Task: estimate the r²SCAN result for Ag$_2$La$_2$Sn (space group #127).
Answer: field gradient Vzz (Sn) -9.16 ×10²¹ V/m² and field gradient's asymmetry (Sn) 0.00

Q: What does r2SCAN+rVV10 shifted to the HSE06 gap give for Br$_8$HgMg$_3$ (space group #166)?
A: The refractive index at long wavelengths is 1.93, the electronic permittivity is 3.73, the refractive index at 589 nm is 1.98, the birefringence at long wavelengths is 0.047, the birefringence at 589 nm is 0.056 and the Abbe number is 22.

Task: estimate the r2SCAN+rVV10 result for Ag$_3$Se$_8$Y$_3$Zr (space group #166).
Answer: elastic constant (C11) 110 GPa, elastic constant (C12) 39.3 GPa, elastic constant (C13) 40.6 GPa, elastic constant (C33) 69.1 GPa, elastic constant (C44) 9.4 GPa and elastic constant (C14) -3.3 GPa

Task: estimate the r2SCAN+rVV10 result for I$_2$SeSn$_2$ (space group #166).
Answer: electron density of states mass 0.29 m_e, effective density of conduction states at 300 K 3.8e+18 per cm³, distance to the next conduction band 0.73 eV, hole mass 0.26 m_e, hole density of states mass 0.26 m_e and effective density of valence states at 300 K 3.2e+18 per cm³

Q: What does r²SCAN give for Ca5(BO3)3F (space group Cm)?
A: The mean electron effective mass is 0.62 electron masses.

Task: estimate the r²SCAN result for Sr2Au6GeSi (space group Pmmn).
Answer: nearest neighbours (Au–Si) 2.37 Å, nearest neighbours (Au–Ge) 2.48 Å and nearest neighbours (Sr–Au) 3.32 Å

Task: estimate the HSE result for Ge$_7$Si$_{25}$ (space group #1).
Answer: calculated least direct gap 1.19 eV and calculated band gap with spin-orbit coupling 1.05 eV

Q: What does r2SCAN+rVV10 give for BiBr$_6$Tl$_3$ (space group #14)?
A: The formation energy is -0.91 eV per atom.

Task: estimate the r²SCAN result for Cs$_5$F$_6$K (space group #12).
Answer: electrons per atom (filled shells, Cs 5p) 5.9, band centre from the valence band top (filled shells, Cs 5p) -5.39 eV, electrons per atom (filled shells, K 3p) 6.0, band centre from the valence band top (filled shells, K 3p) -10.34 eV, electrons per atom (filled shells, F 2p) 5.9 and band centre from the valence band top (filled shells, F 2p) -0.49 eV

Task: estimate the r2SCAN+U result for O$_9$V$_3$Y$_2$ (space group #4).
Answer: hole mass (along a) 9.0 m_e and hole mass (along b) 23 m_e

Task: estimate the HSE result for Br$_{10}$RhY$_6$ (space group #2).
Answer: calculated band gap 0.49 eV

Q: What does r2SCAN+U give for Br$_4$Li$_2$Mn (space group #65)?
A: The Neel temperature is 3.9 K, the mean field temperature is 6.5 K, the Curie Weiss temperature is -1.7 K, the magnon bandwidth is 1.4 meV, the fastest magnon speed is 0.36 km/s and the slowest magnon speed is 0.15 km/s.

Q: What does r²SCAN give for Ni12CuGa3 (space group P4/mmm)?
A: The formation energy is -0.19 eV per atom.

Task: estimate the r2SCAN + SOC result for K$_2$O$_6$PV (space group #14).
Answer: r2SCAN gap with the coupling 3.74 eV

Task: estimate the r2SCAN+rVV10 result for lanthanum diiodide (space group #139).
Answer: plasma frequency 2.46 eV, rms Fermi velocity 4.75 ×10⁵ m/s, resistivity times mean free path 39.2 ×10⁻¹⁶ Ω m², lowest plasma frequency 0.65 eV, highest plasma frequency 2.98 eV and resistivity times mean free path along best axis 26.9 ×10⁻¹⁶ Ω m²

Task: estimate the r²SCAN result for B$_4$Ir$_3$Rh$_2$Y$_2$ (space group #69).
Answer: colour CIELAB (L*) 77, colour CIELAB (a*) -1, colour CIELAB (b*) 9 and colour CIELAB (C*) 9